r²SCAN gives a chlorine–sodium defect pair (Cl_Te–Na_Cd) in zinc-blende CdTe (charge 0, C3v symmetry) (remark: the cell may be too small) a d(Cl–Na) at the defect (64-atom host supercell, 1 k-point) of 2.691 Å and a total spin moment m_spin of 0 μ_B.